Ca3CrN3 (Cmcm), neutral N-site vacancy (V_N) (site 2 of 2), 28-atom cell
functional: GGA-PBEsol
remark: doubtful: differences from other cells or methods may come from unequal k-meshes, smearings or other settings
maximum site-projected spin moment: 0.702 μB